{"compound": "KSrAlH6", "space_group": "F-43m", "method": "r2SCAN meta-GGA", "mass of H2 liberated in step 1 per unit mass of starting material [%]": 1.10}